Calculated properties

At the r2SCAN+rVV10 level, a surface Ir atom (bonded to 9 Ir, and to C of the adsorbate; level with the adsorbate-free surface's top heavy atom) beside the adsorbed product of the step C5H5* → C5H4* + H* (earlier: Cp is adsorbed alone) on bare (111)-oriented iridium surface (at a coverage of 0.98/nm²) (remark: the product may have lower forms) shows a lower end of the Ir–Ir bond-length range of 2.62 Å, a maximum Ir–Ir bond length of 2.86 Å and a length of the Ir-C bond to the adsorbed species of 2.08 Å.